Computed values

[HSEsol] Cs4IrS2O2 (P-1): total magnetic moment per atom = 0.11 Bohr magnetons per atom
[PBEsol] DyS, (110) film, about 8 Å thick, with Y for the outermost Dy: total magnetic moment per atom = 1.04 Bohr magnetons per atom